Calculated properties

EAM (force field) gives monoclinic Au3Cu2Ag (space group C2/m, #12) (remark: doubtful: the cell and its end members may not have kept one structure) an energy of mixing from AuCu and AuAg in the P4/mmm structure of 13.53 meV/atom.